First-principles data

HSE06 predicts that Ga4BNP4 (space group Cm) has a mean nearest-neighbor distance d<sub>NN</sub>(Ga) of 2.178 Å.